Computed values

triclinic CaZrSiGeO₇ (space group P1, #1)
functional: r²SCAN
remark: doubtful: the cell and its end members may not have kept one structure
energy relative to the composition-weighted average of CaZrSi₂O₇ and CaZrGe₂O₇ in their C2 forms: 2.122 meV per atom